{"formula": "La4Al5Br2", "sg": "Cmmm", "case": "r2SCAN structure, axes c < a < b", "xc": "PBEsol", "resistivity–mean free path product for transport along a, constant-λ approximation [×10⁻¹⁶ Ω m²]": 58.3, "resistivity–mean free path product for transport along b, constant-λ approximation [×10⁻¹⁶ Ω m²]": 58.1, "product of bulk resistivity and electron mean free path for current along c, with constant mean free path [×10⁻¹⁶ Ω m²]": 31.1, "ρ×λ figure of merit (constant mean free path, from the isotropic average of the conductivity tensor) [×10⁻¹⁶ Ω m²]": 45.1}